Calculated properties

When a (010)-oriented surface of Y6C2N [C2/m, monoclinic] (thickness t = 3.5 Å) is calculated with DFT (LDA) (remark: doubtful), the workfunction is 1.79 eV. We ran MS-B86bl on a (10-10)-oriented surface of Pd5Zn [P-62m, hexagonal] (thickness t = 4.1 Å) and found that its workfunction is 4.27 eV. When a (101)-oriented surface of Pt2Ag3 [I4/mmm, tetragonal] (thickness t = 8.3 Å) is calculated with DFT-r2SCAN, the workfunction is 4.69 eV. When a (110)-oriented surface of La2RhSn4 [Amm2, orthorhombic] (thickness t = 8.1 Å) is calculated with r2SCAN+SOC, the workfunction is 3.56 eV. When the (100) surface of SrMg2InSn [I4mm] (7.0 Å film) is calculated with AM05, the workfunction is 2.92 eV. We ran MS-PBEl on a slab cut parallel to the (110) plane of LaY3In2 (~9 Å thick ({10-10} of the parent hexagonal lattice), outermost In replaced by Pb) and found that its workfunction is 3.32 eV. When the (11-20) surface of MoGe2 [P6222] (8.8 Å film) is calculated with AM05, the workfunction is 4.14 eV. When a sheet of Bi3Te4 [R-3m] (1 layer) is calculated with rVV10, the workfunction is 4.48 eV. When a two-dimensional (2D) nanosheet of ordered WS0.5Te1.5 [Pm, monoclinic] (1 monolayer) is calculated with rev-vdW-DF2 (remark: doubtful), the workfunction is 5.05 eV. We ran HISS on a (11-20)-oriented surface of MgSc2Pd4Sn [R-3m, rhombohedral] (thickness t = 6.8 Å) and found that its workfunction is 4.15 eV. When the (110) surface of MgAgSn [I4/mmm] (4.5 Å film) is calculated with DFT-r2SCAN (remark: doubtful), the workfunction is 4.00 eV. When a (10-10)-oriented surface of Ta2PtAl3 [P6_3/mmc, hexagonal] (thickness t = 13.4 Å) is calculated with DFT-r2SCAN, the workfunction is 4.11 eV. We ran DFT-PBEsol on a slab cut parallel to the (0001) plane of Ir3Rh (thickness ~11 Å, Co replacing the outermost Ir atoms) and found that its workfunction is 5.01 eV. We ran EV93 on a (010)-oriented surface of monoclinic RhBi2 (thickness t = 13.6 Å) and found that its workfunction is 3.70 eV. When a (101)-oriented surface of SrGa6 [P4/nbm, tetragonal] (thickness t = 7.2 Å) is calculated with DFT-r2SCAN (remark: doubtful: the cells may differ in a second way, such as a distortion that only some of them made, so their differences needn't come from the stated change), the workfunction is 3.76 eV. When a (10-10)-oriented surface of Zr6CN2 [P-31m, trigonal] (thickness t = 14.7 Å) is calculated with SOGGA, the workfunction is 3.04 eV. When a (110)-oriented surface of NbPdSi [Pnma, orthorhombic] (thickness t = 8.1 Å) is calculated with DFT-PBEsol, the workfunction is 4.22 eV. We ran DFT-r2SCAN on the (100) surface of MoCr3Rh4 [I4/mmm] (9.3 Å film) (remark: not the ground state; doubtful) and found that its workfunction is 4.57 eV. When the (110) surface of RuPt5 [P4/mmm] (5.8 Å film) is calculated with DFT-r2SCAN, the workfunction is 5.54 eV. When a (11-20)-oriented surface of Y2SiSe [R-3m, rhombohedral] (thickness t = 12.1 Å) is calculated with DFT-PBEsol, the workfunction is 3.70 eV. When the (001) surface of NiCuTe [P4/nmm] (17.3 Å film) is calculated with r2SCAN+rVV10, the workfunction is 4.33 eV. We ran HSEsol on a (100)-oriented surface of Hf2ZrNbN4 [I-4m2, tetragonal] (thickness t = 11.2 Å) and found that its workfunction is 2.34 eV. We ran rev-vdW-DF2 on a (110)-oriented surface of ScIrGa2 [Cmcm, orthorhombic] (thickness t = 3.8 Å) and found that its workfunction is 3.99 eV. We ran DFT-HSE06 on a (001)-oriented surface of LaYGe3 [Cmcm, orthorhombic] (thickness t = 4.0 Å) and found that its workfunction is 3.95 eV.